Formula, Case, Method, Remark, (+2/+1) CTL above the VBM [eV], (+1/0) CTL above the VBM [eV], (0/-1) CTL above the VBM [eV]
extra Rh atom in amorphous SiO2 with one OH group per six Si, "lowest-energy site per supercell, averaged over supercells", DFT (r2SCAN), not checked against measurements; the glass is a bond-switching model, 1.02, 3.21, 4.52